amorphous indium gallium oxide with an atomic In:Ga ratio of 2:1, In atom (with a share of the trapped electrons; neighbours O at 2.15, 2.16, 2.21, 2.29 and 2.50 Å; nearest metal In at 3.01 Å; 2.0 Å from the defect) at an O vacancy (charge 0; the missing O was bonded to 3 In and 1 Ga; nearest metals In at 2.0 Å, In at 2.1 Å, In at 2.1 Å, Ga at 2.3 Å and Ga at 4.0 Å)
functional: HSE06 ΔSCF on r2SCAN geometries
remark: not checked against measurements; a learned potential made the glass; it may ionize in a larger cell
In 3d XPS binding energy shift vs. the mean over In atoms in the defect-free film: -0.87 eV

amorphous In2O3, In atom (with a share of the trapped electrons; neighbours O at 2.15, 2.17 and 2.31 Å; nearest metal In at 2.99 Å; 1.66 Å from the defect) at an O vacancy with one H 2.5 Å away (charge -1; as H on metal; the missing O was bonded to 3 In; the metals nearest to the vacant site are In at 1.7 Å, In at 2.0 Å, In at 2.5 Å, In at 3.3 Å and In at 4.0 Å)
functional: r2SCAN ΔSCF
remark: not checked against measurements; a learned potential made the glass; it may ionize in a larger cell; metals trap two of the electrons, and in HSE06 such forms are almost never as stable as charge +1; without the cell's charged background, about 0.2 eV higher per unit of positive charge
In 3d XPS binding energy shift vs. the mean over In atoms in the defect-free film: -0.33 eV

amorphous indium zinc oxide with an atomic In:Zn ratio of 2:1, In atom (with a share of the trapped electrons; neighbours O at 2.10, 2.15 and 2.17 Å; nearest metal In at 2.78 Å; 1.88 Å from the defect) at an O vacancy holding one H (charge -1; as H on metal; the missing O was bonded to 3 In; nearest metals In at 1.7 Å, In at 1.9 Å, In at 2.2 Å, In at 3.3 Å and In at 3.7 Å)
functional: HSE06 ΔSCF on r2SCAN geometries
remark: not checked against measurements; a learned potential made the glass; it may ionize in a larger cell; metals trap two of the electrons, and in HSE06 such forms are almost never as stable as charge +1; without the cell's charged background, about 0.2 eV higher per unit of positive charge
In 3d XPS binding energy shift vs. the mean over In atoms in the defect-free film: -0.17 eV

amorphous mixed oxide of indium, gallium and zinc in the atomic proportions 1:4:1, In atom (neighbours O at 2.09, 2.15, 2.19, 2.19 and 2.30 Å; H at 1.83 Å; nearest metal Ga at 3.00 Å; 1.83 Å from the defect) at an O vacancy holding two H (charge 0; as two H on metals; the missing O was bonded to 1 In, 1 Ga and 2 Zn; nearest metals Zn at 1.9 Å, Zn at 2.0 Å, In at 2.2 Å, Ga at 2.3 Å and Ga at 3.6 Å)
functional: HSE06 ΔSCF on r2SCAN geometries
remark: not checked against measurements; a learned potential made the glass; includes a lasting rearrangement of the glass
In 3d XPS binding energy shift vs. the mean over In atoms in the defect-free film: 0.02 eV

zinc oxide, Ag-for-Zn substitution adjacent to an In-for-Zn substitution, charge 0, atom: In with 4 O at 2.03 to 2.07 Å, part of the defect
functional: HSE06 ΔSCF on r2SCAN geometries
remark: such values missed their lab check, which had only other elements
In 3d binding energy minus that of indium substituting for zinc in charge state +1: -0.53 eV

amorphous indium gallium oxide with an atomic In:Ga ratio of 1:2, In atom (with a share of the trapped electrons; neighbours O at 2.18, 2.21, 2.25 and 2.56 Å; nearest metal In at 3.06 Å; 3.71 Å from the defect) at interstitial H (charge -1; as a hydroxyl; nearest metals Ga at 2.4 Å, In at 2.8 Å, Ga at 2.9 Å, Ga at 3.1 Å and Ga at 3.4 Å)
functional: LAK ΔSCF on r2SCAN geometries
remark: not checked against measurements; a learned potential made the glass; metals trap two of the electrons, and in HSE06 such forms are almost never as stable as charge +1; without the cell's charged background, about 0.2 eV higher per unit of positive charge
In 3d XPS binding energy shift vs. the mean over In atoms in the defect-free film: -0.41 eV

amorphous mixed oxide of indium, gallium and zinc in the atomic proportions 3:1:1, In atom (with a share of the trapped electrons; neighbours O at 2.08, 2.14 and 2.17 Å; nearest metal In at 2.93 Å; 5.39 Å from the defect) at interstitial H (charge -1; as a hydroxyl; nearest metals Ga at 2.5 Å, In at 2.6 Å, In at 2.6 Å, Ga at 2.6 Å and In at 3.1 Å)
functional: LAK ΔSCF on r2SCAN geometries
remark: not checked against measurements; a learned potential made the glass; metals trap two of the electrons, and in HSE06 such forms are almost never as stable as charge +1; without the cell's charged background, about 0.2 eV higher per unit of positive charge
In 3d XPS binding energy shift vs. the mean over In atoms in the defect-free film: -0.05 eV

amorphous indium zinc oxide with an atomic In:Zn ratio of 5:1, In atom (neighbours O at 2.01, 2.07, 2.08 and 2.13 Å; nearest metal In at 3.42 Å; 2.41 Å from the defect) at an O vacancy (charge +2; the missing O was bonded to 4 In; nearest metals In at 2.4 Å, In at 2.4 Å, In at 2.6 Å, In at 2.7 Å and In at 3.6 Å)
functional: r2SCAN ΔSCF
remark: not checked against measurements; a learned potential made the glass; without the cell's charged background, about 0.2 eV higher per unit of positive charge
In 3d XPS binding energy shift vs. the mean over In atoms in the defect-free film: 0.42 eV

amorphous mixed oxide of indium, gallium and zinc in the atomic proportions 1:1:2, In atom (with a share of the trapped electrons; neighbours O at 2.15, 2.24, 2.25 and 2.37 Å; nearest metal Ga at 2.76 Å; 2.87 Å from the defect) at interstitial H (charge -1; as a hydroxyl; nearest metals Zn at 2.4 Å, In at 2.6 Å, In at 2.7 Å, Ga at 2.9 Å and Zn at 2.9 Å)
functional: r2SCAN ΔSCF
remark: not checked against measurements; a learned potential made the glass; it may ionize in a larger cell; metals trap two of the electrons, and in HSE06 such forms are almost never as stable as charge +1; includes a lasting rearrangement of the glass; without the cell's charged background, about 0.2 eV higher per unit of positive charge
In 3d XPS binding energy shift vs. the mean over In atoms in the defect-free film: -0.41 eV

amorphous Al2O3 on amorphous InGaZnO4, In atom (bonded to 1 N at 2.12 Å and 5 O at 2.17 to 2.45 Å; bonded to the added N; 1.0 Å into the amorphous InGaZnO4 from the interface) at an O vacancy with added N (charge -1; 0.1 Å into the amorphous InGaZnO4 from the interface) in a stack
functional: PBEsol ΔSCF on HSE06 geometries
remark: atoms' shifts narrowly missed their lab check; one small model of the interface; includes a wider rearrangement of the stack
ΔBE (In 3d, same atom, with defect minus without): -0.45 eV
initial-state component of the In 3d CLS vs. the same atom in the defect-free cell: -0.34 eV
final-state contribution to the In 3d core-level shift relative to the same atom without the defect: -0.11 eV

amorphous mixed oxide of indium, gallium and zinc in the atomic proportions 2:3:1, In atom (neighbours O at 2.02, 2.04, 2.07, 2.18 and 2.40 Å; nearest metal Ga at 2.90 Å; 2.54 Å from the defect) at an O vacancy (charge +2; the missing O was bonded to 1 In and 2 Ga; nearest metals Ga at 2.4 Å, In at 2.5 Å, Ga at 3.4 Å, In at 3.4 Å and Ga at 3.4 Å)
functional: LAK ΔSCF on r2SCAN geometries
remark: not checked against measurements; a learned potential made the glass; includes a lasting rearrangement of the glass; without the cell's charged background, about 0.2 eV higher per unit of positive charge
In 3d XPS binding energy shift vs. the mean over In atoms in the defect-free film: 0.32 eV

amorphous Al2O3 on an amorphous InGa3Zn2O8 substrate, In atom (bonded to 7 O at 2.19 to 2.47 Å; bonded to the added O; 5.4 Å into the amorphous InGa3Zn2O8 from the other interface) at interstitial O (charge -2; 6.5 Å into the amorphous InGa3Zn2O8 from the interface) in a stack
functional: HSE06 ΔSCF
remark: atoms' shifts narrowly missed their lab check; one small model of the interface; includes a wider rearrangement of the stack; atoms move off their sites
In 3d binding energy shift relative to the average inside the defect-free amorphous InGa3Zn2O8: -0.35 eV